DFT results

Li2SrZn2Si2 (space group R-3m)
functional: DFT (r2SCAN)
enthalpy of formation: -0.42 eV/atom

La4Ti2SnO12 (space group R-3, No. 148)
functional: r²SCAN, of the electrons alone, at long wavelengths
birefringence: 0.149
optical index n: 2.251

ilmenite-type MgGeO3 (space group R-3, No. 148)
functional: Boltzmann equation in r²SCAN
fraction of the phonon thermal conductivity carried by interband tunneling at 300 K (r2SCAN BTE): 2.00 %
max/min LTC anisotropy at 300 K (DFT-r2SCAN + BTE): 1.26
minimum over directions of the lattice thermal conductivity κ_l at 300 K from r2SCAN Boltzmann transport: 14.46 W/m-K
r2SCAN BTE mode-averaged phonon linewidth normalized by frequency at 300 K: 1.20 %
average lattice thermal conductivity at 300 K from the Boltzmann transport equation with r2SCAN: 16.97 W/m-K
direction-averaged κ_L (r2SCAN, 300 K, 20 nm grains): 5.63 W/m-K

Cu2MgIn2S5 (space group C222_1, No. 20)
functional: r²SCAN+rVV10
volume: 21.2 Å3/atom

La2SnTe (space group I4_1/amd, No. 141), temperature: 300
functional: DFT (r2SCAN)
remark: without scattering by electrons; metallic, and in good metals electrons carry most of the heat; the lattice part leaves out scattering by electrons, so may be too high
highest principal lattice thermal conductivity (LTC) at 300 K from an r2SCAN phonon BTE calculation: 19.46 W/m-K
r2SCAN-BTE orientationally averaged lattice thermal conductivity at 300 K in the isotopically pure limit: 18.54 W/m-K
κ_ph,a (300 K, r2SCAN BTE): 19.46 W/m-K
r2SCAN lattice thermal conductivity κ_L in the b direction at 300 K from the phonon Boltzmann equation: 19.46 W/m-K
c-axis lattice thermal conductivity at 300 K from the Boltzmann transport equation with r2SCAN: 14.30 W/m-K

A15 V3As
functional: r²SCAN, for the best-conducting or the mean polarisation
remark: above a zero of ε1 at 0.31 eV that is too damped to count
lowest plasmon energy (best-conducting or mean polarization): 21.38 eV

Er2NiIn2Sn4 (space group Cmmm, No. 65), (151)-oriented surface, ISPIN = 1
functional: r²SCAN+rVV10
WF: 4.13 eV

CaZr4N5 (space group I4/m, No. 87)
functional: DFT (r2SCAN)
magnetization M: 0.00 μB per atom

InSn4Te5 (space group R-3m, No. 166)
functional: r²SCAN+rVV10
G: 24 GPa
E: 63 GPa

Mo3Al2Si4 (space group C2)
functional: G0W0 from r²SCAN
hot-electron lifetime at 2 eV (G0W0): 9.6 fs
inelastic mean free path of electrons at 2 eV from one-shot GW: 2.4 nm
inelastic mean free path of electrons at 5 eV from one-shot GW: 1.2 nm
G0W0 hole lifetime at 2 eV: 6.3 fs
hole IMFP at 2 eV (G0W0): 1.2 nm

LiCa3RuO6 (space group R-3c, No. 167)
functional: DFT (r2SCAN)
enthalpy of formation: -2.52 eV/atom

Al5Sb3Te3 (space group Pmm2, No. 25)
functional: hybrid DFT (HSE06)
calculated band-gap energy: 1.49 eV

Sr2YTaO6 (space group I4/m, No. 87), (110)-oriented surface
functional: DFT (r2SCAN)
γ_surf: 1.14 J/m^2

LaPtSn (space group P-62m)
functional: DFT (PBEsol)
calculated band-gap energy: 0.00 eV

Ba11(CN2)2N6 (space group Pnn2)
functional: DFT (r2SCAN)
ρ: 5.12 g/cm3
energy relative to the most stable decomposition products: 29 meV atom⁻¹
cohesion energy: 4.43 eV/atom

Ce3CoC4 (space group P-1, No. 2)
functional: DFT (r2SCAN)
ρ: 6.95 g/cm3
energy relative to the most stable decomposition products: 28 meV atom⁻¹
cohesion energy: 6.20 eV/atom
electronic density of states at the Fermi level N(E_F): 0.83 per eV per atom

Sc3Pt4In (space group Pmma, No. 51)
functional: DFT (r2SCAN)
ρ: 12.10 g/cm3
energy relative to the most stable decomposition products: 17 meV atom⁻¹
cohesion energy: 5.81 eV/atom
electronic density of states at the Fermi level N(E_F): 0.45 per eV per atom

Ba2Cu3O5 (space group Cmmm)
functional: Boltzmann equation in the hybrid HSE06
relative coherence contribution to the lattice thermal conductivity at 300 K (BTE, HSE06): 8.37 %
mode-averaged relative phonon linewidth ⟨Γ/ω⟩ (HSE06 + BTE, 300 K): 2.74 %

Li2SnSe3 (space group Cc), (110) surface
functional: DFT (r2SCAN)
γ_surf: 0.34 J/m^2

AgAlP2Se6 (space group C2, No. 5)
functional: Boltzmann equation in r²SCAN+rVV10
fraction of the phonon thermal conductivity carried by interband tunneling at 300 K (r2SCAN BTE): 19.36 %
max/min LTC anisotropy at 300 K (DFT-r2SCAN + BTE): 2.54
lattice thermal conductivity along the least conductive direction at 300 K (dispersion-corrected r2SCAN): 0.418 W/m-K
mean phonon Γ/ω (r2SCAN+vdW, 300 K): 6.4 %
average lattice thermal conductivity at 300 K from the Boltzmann transport equation with r2SCAN: 0.82 W/m-K

ordered Mg0.25Hg0.25Cd0.5S (space group I-42m, No. 121), (102)-oriented surface
functional: DFT (r2SCAN)
γ_surf: 0.46 J/m^2

YNi2B2C (space group I4/mmm, No. 139)
functional: DFT (r2SCAN)
ρ: 6.18 g/cm3
energy relative to the most stable decomposition products: -29 meV atom⁻¹
cohesion energy: 6.13 eV/atom
electronic density of states at the Fermi level N(E_F): 0.55 per eV per atom

Sc5Ge2 (space group C2/c), (111) surface
functional: DFT (r2SCAN)
γ_surf: 1.33 J/m^2

BaTe3 (space group P-421m), (301) surface
functional: r²SCAN+rVV10
remark: perhaps lowered by a distortion
γ_surf: 0.49 J/m^2

corundum-type Mg4Ta2O9 (space group P-3c1, No. 165)
functional: DFT (r2SCAN)
low-frequency dielectric constant: 11.9
experimental value: static permittivity = 14 (ceramic, at microwave frequency)

SrCu9Zn2 (space group I4_1/amd, No. 141), wavelength: 633, thickness: 10
functional: PBEsol, for the best-conducting or the mean polarisation
remark: above a zero of ε1 at 6.95 eV that is too damped to count
lowest plasmon energy (best-conducting or mean polarization): 11.63 eV

InAlO3 (space group P6_3/mmc, No. 194)
functional: DFT (r2SCAN)
bulk modulus B: 208 GPa

rock-salt ThSb
functional: r²SCAN+rVV10
enthalpy of formation: -1.09 eV/atom

BaMg5P4 (space group P-3m1, No. 164)
functional: DFT (r2SCAN)
calculated direct gap E_g^dir: 1.86 eV

La3InTe6 (space group P-1, No. 2)
functional: r²SCAN+rVV10
enthalpy of formation: -1.47 eV/atom

ilmenite-type MnSnO3
functional: Boltzmann equation in r²SCAN
remark: without scattering by spins
lattice thermal conductivity anisotropy κ_max/κ_min at 300 K (r2SCAN): 1.35
minimum over directions of the r2SCAN lattice thermal conductivity (LTC) at 300 K: 6.11 W/m-K
average lattice thermal conductivity at 300 K from the Boltzmann transport equation with r2SCAN: 7.54 W/m-K

Zr2WSi2 (space group P4/mbm, No. 127)
functional: the bands' velocities (r²SCAN, with PBEsol's spin-orbit correction)
r2SCAN plasma energy including any spin-orbit correction: 2.06 eV